Simulation summary

Task: estimate the mBEEF result for a P substitutional on S (site 2 of 3) in trigonal SnPtS<sub>3</sub>Te (P3m1) (on 1 of 12 sublattice sites).
Answer: density of states within about 0.4 eV of the Fermi energy 0.293 states/eV per atom